compound & system & method & remark & first vertical ionization energy [eV] & IE_ad [eV] & vertical electron affinity EA_v [eV] & adiabatic electron affinity (rearranged anion) [eV] & VDE (rearranged anion) [eV] \\
\hline
gaseous Al(C5Me5)Me & name: methyl(pentamethylcyclopentadienyl)aluminium & PBE0-D3(BJ)//ωB97X-D3(BJ) & not checked against measurements & 5.56 & 4.60 & 0.18 & 0.73 & 1.73 \\